DFT results

[HSE06 on r²SCAN geometries] amorphous InGaZnO4, Ga atom (bonded to 4 O; 2.67 Å from the defect) at interstitial H (charge -1; as a hydroxyl; nearest metals Zn at 2.3 Å, Ga at 2.4 Å, Zn at 2.6 Å, Ga at 2.7 Å and Zn at 2.7 Å) (remark: such values missed their lab check; a learned potential made the glass; the structure isn't a minimum in HSE06; it may ionize in a larger cell; metals trap two of the electrons, and in HSE06 such forms are almost never as stable as charge +1; includes a lasting rearrangement of the glass): quadrupole coupling C_Q of ⁷¹Ga = 11.5 MHz
[r²SCAN] Si substituting for Mo at the Σ9 (114)[1-10] symmetric tilt grain boundary in bcc Mo, one Si atom per 0.21 nm² of boundary, pulled along its normal at 0 K with the lateral lattice held, 36-site bicrystal 4.5 Å across at its narrowest with boundaries 14 Å apart: mean lateral stress (at the highest normal stress, tension positive) = 14.6 GPa, shear stress on the boundary plane (at the highest normal stress) = 0.0 GPa
[ωB97M-V//r²SCAN+rVV10] NiCl2(10-14) slab, reaction Ni(N2H4)* + N2H4(g) → Ni(N2H4)2* at a top Ni atom (originally bonded to 5 Cl), 1.44 nm² cell (remark: not checked against measurements): reaction energy of the ligand's uptake = -1.72 eV
[r²SCAN+rVV10] single Ru adatom on one layer of pseudomorphic Ti on Ta(110) (remark: not checked against measurements; the added element's arrangement is assumed): hopping diffusion barrier in the easiest direction = 0.518 eV
[optB88-vdW//rev-vdW-DF2] surface reaction MoF5_ads + H_ads → MoF4_ads + HF_ads on Si-terminated Mo3Si(110) (remark: this method puts whole depositions too far uphill; a bond is so stretched that an adsorbate may be little more than its pieces): reaction energy (each species adsorbed separately) = 0.33 eV
[transition-state theory on HSE06-D3(BJ)//r²SCAN+rVV10] NH2/NH-terminated amorphous Si3N4 (4.3 NH2/nm², 4.3 NH/nm²), reaction [CH3O3S]* + MoO2Cl2 → Cl* + [CH3O3S]MoO2Cl at a full inhibitor layer of methanesulfonic acid (bound by MeSO3H + NH2* → CH3SO3* + NH3; 3.4 per nm²), 1.16 nm² cell, gas at 10 Pa (remark: not checked against measurements; from a constrained structure, not a true saddle; its edge-sharing tetrahedra may be unusually reactive; one patch of a glass that a learned potential made; the slab has a lower form; with estimated vibrations): log10 of the rate constant of the reaction from the adsorbed state in s⁻¹ (400 °C) = -5.6
[a collision-limit estimate on ωB97M(2)//PBE0-D3(BJ)] gas-phase reaction Ga(NMe2)2(OiPr) → Ga(NMe2)2 + OiPr (remark: not checked against measurements): log10 of an upper bound on the high-pressure rate constant in s⁻¹ (200 °C) = -23.1, log10 of an upper bound on the high-pressure rate constant in s⁻¹ (300 °C) = -15.6, log10 of an upper bound on the high-pressure rate constant in s⁻¹ (400 °C) = -10.3
[rev-vdW-DF2] SiF2 on Ru(0001)-(1×1)-H with H in fcc hollow sites, coverage 0.99 per nm², intact (remark: not checked against measurements; a bond of the surface opens): adsorption energy (negative if bound) = -1.88 eV